| Crystal | Symmetry | Method | Atomic volume [Å3/atom] |
|---|---|---|---|
| ZnRh2SiS6 | Imm2, #44 | r2SCAN+rVV10 | 17.6 |